DFT results

- pristine β-Ga₂O₃(010), etch step CHF3(g) → CF2 (near the surface, with no covalent bond to it) + F (on 2 Ga) + H (on 1 O) (CHF3 breaking its C-F bond), 1.37 nm² slab model: r2SCAN+rVV10 (remark: the surface is metastable, as it has a lower form; charges from the smooth valence density) sum of the Bader charges of the atoms from the gas phase (products adsorbed) -0.04 e
- Si dangling bond (backed by two O and one Si) with added S near the interface of SiO2 on Si(001) (model 2), 0.9 Å deep in a-SiO₂, measured from interface 1: HISS (remark: one site in one model; shallow levels aren't counted; a lower structure may be missing; the passivant also bonds to other atoms; includes a wider rearrangement of the stack; its rebonding leaves an atom further out short of a bond) thermodynamically stable charge state with the Fermi level at the Si valence band maximum 0.00 e, stable defect charge at the n-type limit of the Si gap (EF = E_CBM) -1 e
- rhombohedral lanthanum aluminium oxide (R3̄c), In_Al: DD-RSH-CAM (remark: r2SCAN misplaces the host's 4f levels; the host's gap may be too wide) (0/1+) level relative to the valence band maximum 0.96 eV, (0/1+) level's depth below the conduction band minimum 5.45 eV
- InGaZnO₄ (amorphous, low density, 5.24 g/cm³), In atom (neighbours O at 2.03, 2.06, 2.07 and 2.08 Å; nearest metal In at 3.36 Å; 5.95 Å from the defect) at an O vacancy holding one H (charge 0; as H on metal; the missing O was bonded to 2 Ga and 1 Zn; nearest metals Ga at 1.8 Å, Ga at 1.8 Å, In at 3.0 Å, Zn at 3.1 Å and Zn at 4.0 Å): LAK on r2SCAN geometries (remark: not checked against measurements; a learned potential made the glass; the isotropic part lacks core polarization; this form is never the stable one in HSE06) isotropic hyperfine constant A_iso of ¹¹⁵In 43.5 MHz, principal ¹¹⁵In hyperfine coupling constant of least magnitude 42.5 MHz, ¹¹⁵In hyperfine interaction along the principal axis of second-strongest coupling 42.6 MHz, largest-magnitude principal value of the ¹¹⁵In hyperfine tensor 45.2 MHz
- amorphous-phase TiO₂, reaction Ti-O + CH3OH → Ti-OCH3 + H-O of one molecule with one Ti-O bond, scission of a representative 1.96 Å bond, with 6 O around the attacked titanium and 3 Ti around the leaving oxygen, whose other bonds lie 99° and 102° from it: r2SCAN+rVV10 (remark: this method missed its lab check on reaction energies; a learned potential made the glass; other bonds change too; the search is unsure in glasses with a metal; the attacked bond doesn't fully break) reaction free energy (25 °C, 1 bar of each gas) 3.21 eV, reaction free energy (400 °C, 1 bar of each gas) 4.00 eV, reaction free energy (900 °C, 1 bar of each gas) 5.03 eV
- hydroxylated low-cristobalite SiO₂(101) with 4.9 non-geminal silanols per nm², etch step (*O)2SiF2 + HCl(g) + H2O(g) → (*O)SiClF2 + *OH + H2O(g) (HCl breaking the Si-O back bond, with H2O as the proton's relay; once the site has reacted with 1 HF), A = 1.63 nm² per surface cell: RPBE//r2SCAN+rVV10 (remark: r2SCAN+rVV10 missed its lab check on barriers; a higher saddle may lie on the way; the saddle covers only a later part of the step; the saddle covers only part of the step) forward activation barrier starting from the adsorbed reactant 1.24 eV
- isolated slab with 8 metal-atom layers built from bulk ferroelectric Pca21 ZrO₂ in the (101) orientation, polar axis ∥ c, 1 × (O → N at the P+ surface, O → F at the P− surface)/37 Å²: r2SCAN on r2SCAN+rVV10 geometries (remark: not checked against measurements; the bare film is only metastable) energy change from the bare film (per pair of charges put on the faces, taking up HF and NH3 and giving off H2O, negative if favorable) -0.360 eV
- tetragonal strontium titanium trioxide (I4/mcm), Hᵢ–Al_Ti pair, charge +1, spin 1/2, about C1 symmetry, nucleus: O with 2 Ti at 1.93 to 2.00 Å and 2 Sr at 2.65 to 2.66 Å, 2.8 Å from the atom with the most spin: HSE06 hybrid DFT (remark: some of the distortion may be the host's own) ¹⁷O principal hyperfine coupling constant (smallest in magnitude) -1.04 MHz, ¹⁷O A-tensor eigenvalue of intermediate magnitude -1.08 MHz, ¹⁷O HFC principal value Aii (greatest in magnitude) -19.0 MHz, core-polarisation term of the isotropic ¹⁷O HFCC 5.14 MHz
- zinc-blende gallium monophosphide (F4̄3m), V_P–N_P pair, charge 0, spin 1/2, about C1 symmetry, nucleus: P with 4 Ga at 2.34 to 2.44 Å, 2.44 Å from the atom with the most spin: HSE06 hybrid DFT (remark: this charge is never the stable one; the isotropic part lacks core polarization) ³¹P A-tensor principal component of least magnitude 140 MHz, middle principal phosphorus-31 HFC value by magnitude 143 MHz, strongest principal phosphorus-31 hyperfine coupling 201 MHz
- product complex of the gas-phase reaction CoCp2 + C6H5OH → Co(OC6H5)Cp + CpH, doublet; second reactant: a molecular model of a phenolic hydroxyl; surface modeled: an oxidised carbon mask, or a resist: PW6B95-D3(BJ)//ωB97X-D3(BJ) (remark: not checked against measurements) enthalpy change from the free reactants at 298 K 40.5 kJ/mol
- Ta(CH₃)₃(NH₂)Cl₂(a) + H(a) → Ta(CH₃)₂(NH₂)Cl₂(a) + CH₄(a) on an ε-TaN(101̄1) slab terminated by N atoms: harmonic transition-state theory on r2SCAN+rVV10//rev-vdW-DF2 (remark: the same calculation in rev-vdW-DF2 missed its lab check on barriers; a bond is so stretched that an adsorbate may be little more than its pieces; a pose with a barely broken bond is lower; the barrier may be far too high, as the path may not begin at the reactant's lowest pose; the path may not begin at the reactant's pose; no saddle, as the path falls straight to the products) log10 of the forward rate constant in site⁻¹ s⁻¹ at 300 °C and unit coverages 0.4, log10 of the forward rate constant in site⁻¹ s⁻¹ at 400 °C and unit coverages 2.2
- polar orthorhombic (Pca21) Hf₀.₇₅Zr₀.₂₅O₂ with Ga on 6.25% of the cation sites and compensating vacancies on 1.56% of the O sites, stress-free, one Hf₂₃Zr₇Ga₂O₆₃ SQS, homogeneous ferroelectric reversal along the tetragonal-mediated path: DFT (PBEsol) (remark: the same calculation in r2SCAN+rVV10 missed its lab check; the tetragonal structure is distorted; real films switch at far lower fields) forward intrinsic coercive field (maximum-slope estimate from the switching path) 9.8 MV/cm, intrinsic Ec from the steepest slope of the path (backward) 7.2 MV/cm
- chlorine-passivated Si(111) surface with one Cl per outermost Si atom, surface Si atom (bonded to 3 Si, and to O of the adsorbate; 2.8 Å below the adsorbate-free surface's top heavy atom) beside reacted H2O2 (split into H2O (with no bond to the surface) and O (on Si)), surface coverage 0.87 nm⁻²: r2SCAN on r2SCAN+rVV10 geometries (remark: other products may be lower) Bader atomic charge q(Si) in the electronic ground state 0.82 e, Bader charge of Si with the core hole (hole charge included) -0.37 e
- Al₂O₃(0001) (α phase, bare surface), reaction Al* + 3 HCl(g) + THF(g) → Al vacancy holding 3 H + AlCl3(THF)(g) at a top Al atom (originally bonded to 3 O), A = 1.37 nm² per surface cell: rev-vdW-DF2//r2SCAN+rVV10 (remark: not checked against measurements) overall energy of reaction per atom etched -2.70 eV
- reaction HMe-amd* → Me-amd* + H* on Ni/Si-terminated NiSi(010) (axes b < a < c), HMe-amd: N,N'-dimethylacetamidine, Me-amd: N,N'-dimethylacetamidinate: harmonic transition-state theory on r2SCAN+rVV10//rev-vdW-DF2 (remark: the same calculation in rev-vdW-DF2 missed its lab check on barriers) base-10 logarithm of the forward reaction rate constant in s⁻¹ at 200 °C 5.0, base-10 logarithm of the forward reaction rate constant in s⁻¹ at 300 °C 6.5, base-10 logarithm of the forward reaction rate constant in s⁻¹ at 400 °C 7.6, log10 of the backward rate constant in site⁻¹ s⁻¹ at 300 °C and unit coverages -0.3, log10 of the reactive sticking probability at 300 °C 0.0
- the reaction CH2CHCH2* + O* → CH2CCH2* + OH* on Pt(111): harmonic transition-state theory on rev-vdW-DF2 (remark: this method missed its lab check on barriers) log10 of the forward rate constant in site⁻¹ s⁻¹ at 200 °C and unit coverages -2.2, log10 of the forward rate constant in site⁻¹ s⁻¹ at 300 °C and unit coverages 0.6, log10 of the forward rate constant in site⁻¹ s⁻¹ at 400 °C and unit coverages 2.5, log10 of the backward rate constant in site⁻¹ s⁻¹ at 300 °C and unit coverages 1.9
- a-In–Ga–Zn–O with cation ratio In:Ga:Zn = 2:1:3, O atom (bonded to 1 In, 1 Ga and 2 Zn; 2.53 Å from the defect) at interstitial H (charge -1; as H on metal; nearest metals Zn at 1.7 Å, Ga at 1.8 Å, In at 2.6 Å, Ga at 3.0 Å and Zn at 3.0 Å): r2SCAN meta-GGA (remark: not checked against measurements; a learned potential made the glass; usually not the lowest form at this charge; without the cell's charged background, about 0.2 eV higher per unit of positive charge; with the core hole its sign may differ) initial-state O 1s core-level shift (CLS) from the mean O binding energy in the defect-free film -0.09 eV, O 1s binding energy shift in the initial-state approximation, relative to the same atom without the defect -0.20 eV
- surface reaction H₂O_ads → OH_ads + H_ads on Mo(110) with 4.5 × 10¹⁴ cm⁻² of preadsorbed N(CH₃)₂, lateral cell area: 1.12 nm²: harmonic transition-state theory on optB88-vdW//rev-vdW-DF2 (remark: the same calculation in rev-vdW-DF2 missed its lab check on clean surfaces' barriers; the layer rearranges into a higher form than its reference, and a lower one may exist; any barrier to entering the layer is left out) log10 of the probability of reaction per impinging gas molecule at 300 °C, provided the layer does not block it -2.3
- the first transition state in the aqueous cleavage of the Zr-O bond of ZrF3-OSi(OH)3 (a cluster model of a silicate of Zr) by F⁻, 3 further explicit waters, etchant at 1 mol/L, a path on which the metal first binds the new group; at this point: Zr-F forms: ωB97M-V/SMD//B3LYP-D4 Wiberg bond order between the central Zr and the leaving O 0.75, IAO partial charge of the central Zr 1.85 e, IAO-derived partial atomic charge on the O being displaced -0.97 e, WBI of the forming Zr–F bond 0.09
- CaF₂(111) surface, reaction Ca* + F* + SiH4(g) → CaH* + SiH3F(g) at a top Ca atom (originally bonded to 7 F), A = 1.52 nm² per surface cell: RPBE//r2SCAN+rVV10 (remark: not checked against measurements) ligand-uptake reaction energy 1.33 eV
- reaction chd* → cyclo[CH2CHCHCHCHCH]* + H* on Ir(111) precovered with 3.1 acac per nm², 1.61 nm² cell, acac: acetylacetonate, chd: 1,3-cyclohexadiene: r2SCAN+rVV10//rev-vdW-DF2 (remark: the same calculation in rev-vdW-DF2 missed its lab check on clean surfaces' barriers; the layer has a lower arrangement that the search missed; the layer rearranges into a higher form than its reference, and a lower one may exist; the search may have missed a lower arrangement of the layer; it binds differently on the clean surface; the clean surface's cell may differ in width) coverage-induced shift of the transition-state energy from its clean-surface value, both relative to the gas phase 2.60 eV
- elementary step SiN(C(CH₃)(NCH₃))(CH₃)* → Si* + Me-amd* over Co(0001), Me-amd: N,N'-dimethylacetamidinate: harmonic transition-state theory on r2SCAN+rVV10//rev-vdW-DF2 (remark: the same calculation in rev-vdW-DF2 missed its lab check on barriers) base-10 logarithm of the forward reaction rate constant in s⁻¹ at 200 °C 6.7, base-10 logarithm of the forward reaction rate constant in s⁻¹ at 300 °C 7.7, base-10 logarithm of the forward reaction rate constant in s⁻¹ at 400 °C 8.4, log10 of the backward rate constant in site⁻¹ s⁻¹ at 300 °C and unit coverages 10.0
- a-In–Ga–Zn–O with cation ratio In:Ga:Zn = 1:2:1, O atom (bonded to 1 In, 1 Ga and 1 Zn; 3.73 Å from the defect) at interstitial H (charge +1; as a hydroxyl; nearest metals Ga at 2.3 Å, In at 2.6 Å, Ga at 2.8 Å, Ga at 2.8 Å and Ga at 2.9 Å): r2SCAN meta-GGA (remark: not checked against measurements; a learned potential made the glass; without the cell's charged background, about 0.2 eV higher per unit of positive charge; with the core hole its sign may differ) initial-state O 1s core-level shift (CLS) from the mean O binding energy in the defect-free film -0.51 eV, O 1s binding energy shift in the initial-state approximation, relative to the same atom without the defect 0.18 eV
- a-In–Ga–Zn–O with cation ratio In:Ga:Zn = 3:1:2, Ga atom (bonded to 4 O; 2.92 Å from the defect) at an O vacancy holding two H (charge 0; as two H on metals; the missing O was bonded to 2 In, 1 Ga and 1 Zn; nearest metals In at 2.0 Å, In at 2.2 Å, Ga at 2.3 Å, Zn at 2.8 Å and Ga at 3.3 Å): r2SCAN meta-GGA (remark: such values missed their lab check; a learned potential made the glass; includes a lasting rearrangement of the glass) ⁷¹Ga quadrupole coupling constant (C_Q) -18.9 MHz, EFG tensor asymmetry 0.42